First-principles data

HISS run on monoclinic Pd12RhCo2 (space group C2/m) (remark: doubtful: it includes the strain energy of another functional's geometry) finished: mixing enthalpy with respect to R-3m RhPd4 and R-3m CoPd4 = -66.80 meV atom⁻¹